Computed values

Compound & Space group & System & Functional & Remark & Result \\
\hline
Pb2ZnO5 & Cmcm & - & HSE06 hybrid DFT & - & magnetization M 0.00 μB/atom \\
(110) tetragonal TlInSe2 surface & - & - & r2SCAN meta-GGA & may be polar & surface energy per unit area 0.58 J/m^2 \\
Gd3Cu3Sb4 & I-43d & - & r2SCAN meta-GGA & with a gain too small to trust & spin-spiral twist rate q 158 ° per nm; spin-spiral period length 2π/q 23 Å; angle away from parallel or antiparallel alignment for the spiral's nearest rotating spins 71 ° \\
Rb2UO4 & I4/mmm & fluorine on the oxygen site (F_O) & the study of a defect in HSE06 (on r2SCAN's structures) & - & ionisation energy of the defect's deepest level with respect to the nearer band edge (HSE06) 1.60 eV; impurity donor depth below the bottom of the conduction band with the HSE06 hybrid functional 1.60 eV \\
LiSiB & F-43m & - & r2SCAN+rVV10 & - & bulk modulus 122 GPa \\
Nb5Si2As & I4/mcm & - & r2SCAN+rVV10 & - & bulk modulus 205 GPa \\
Rb2Zn3GeP4 & C222 & - & HSE06 hybrid DFT & - & calculated energy band gap 0.83 eV \\
Zr7NbC8 & Fm-3m & - & r2SCAN meta-GGA & - & rigidity modulus 183 GPa; modulus of elasticity in tension 438 GPa \\
CdHfO3 & R-3 & - & r2SCAN meta-GGA & - & rigidity modulus 51 GPa; modulus of elasticity in tension 138 GPa \\
AgIn31Te16Se32 & Cm & - & r2SCAN+rVV10 & - & rigidity modulus 11 GPa; modulus of elasticity in tension 27 GPa \\
ScFeCo2 & R-3m & - & r2SCAN meta-GGA & - & formation energy of the most stable exchange antisite pair 0.15 eV \\
(001) Cu2HgGeTeS3 surface & Cm & - & r2SCAN meta-GGA & may be polar & surface energy per unit area 0.64 J/m^2 \\
TaNb2C3 & C2/m & single sulfur impurity atom & r2SCAN meta-GGA & - & ΔH_sol(S on C site) 0.88 eV; ΔH_sol(S on C site) at saturation 2.26 eV; relaxation volume of S on the C site 10.5 Å^3 \\
Ag2SnSe3 & Cmc21 & - & a fit to the RPA's screening (on r2SCAN's bands) & - & inverse screening length μ 1.16 Å⁻¹ \\
Zn14AuGaTi16O48 & R3 & - & HSEsol & - & magnetization M 0.00 μB/atom \\
Bi3SbTe6 & R3m & - & r2SCAN+D4 & - & bulk modulus 27 GPa \\